Simulation summary

Compound	Symmetry	Functional	Heat of formation [eV atom⁻¹]
Cu8Sn3TaS12	P1	B3LYP	-0.50